RhCoAl<sub>2</sub> (space group P4/mmm, no. 123) by DFT (PBE) → density of states within about 0.2 eV of the Fermi level 0.327 states/eV per atom, mean Fermi velocity 3.794 10⁵ m/s, spin polarisation near the Fermi level 29.22 %, largest spin moment on one atom 0.340 μB
CuCr<sub>2</sub>S<sub>4</sub> (space group Fd-3m, no. 227) by DFT (PBEsol) → net magnetic moment 0.7 μB per atom [measured: saturation moment per atom = 0.71 μB (spinel, approximate value)]
Sc<sub>3</sub>Ta<sub>3</sub>Al<sub>2</sub>N<sub>2</sub> (space group Amm2, no. 38) by rSCAN → density of states within about 0.4 eV of the Fermi level 0.503 states/eV per atom
NiHI (space group P63/mmc), (11-20) surface, 6.6 Å film by vdW-DF → computed band gap 0.0 eV